First-principles data

Calculations on MnP-type PdGe [Pnma] (+3.6% shear strain between [100] and [001]) with DFT-r2SCAN yield a density of states within about 0.2 eV of the Fermi level of 0.248 states/eV per atom.
Calculations on Pb2BiVO6 [P4/mmm, #123] with DFT-PBE (remark: not the ground state) yield a density of states within about 0.2 eV of the Fermi level of 0.189 states/eV per atom, a spin polarisation near the Fermi level of 66.34 % and a largest spin moment on one atom of 0.842 μB.
Calculations on WIr [Pm-3m, #221] with LDA+SOC yield a density of states within about 0.2 eV of the Fermi level of 1.618 states/eV per atom and a mean Fermi velocity of 3.988 10⁵ m/s.
Calculations on WCrSi4 [Cmmm, #65] ((001) biaxial strain, ε = +1.6%) with WC yield a density of states within about 0.2 eV of the Fermi level of 0.115 states/eV per atom.
Calculations on Sn2S2SeTe [P3m1, #156] (+2% biaxial strain parallel to (0001), zero out-of-plane strain) with DFT (LDA) yield a density of states within about 0.2 eV of the Fermi level of 0.250 states/eV per atom, an energy relative to the unstrained cell of 7.738 meV/atom and a mean in-plane stress, positive in tension of 2.406 GPa.
Calculations on SrRu2PbO6 [P4/mmm, #123] (at 2 GPa) with DFT-PBE yield a density of states within about 0.2 eV of the Fermi level of 1.040 states/eV per atom.
Calculations on Pt6GeSi2 [P-6, #174] (+2% [0001] uniaxial strain) with DFT (LDA) yield a density of states within about 0.2 eV of the Fermi level of 0.220 states/eV per atom.
With DFT-PBE, we obtain for cubic SrNbO3 (-1.5% [110] uniaxial strain) (remark: doubtful) a density of states within about 0.2 eV of the Fermi level of 0.250 states/eV per atom.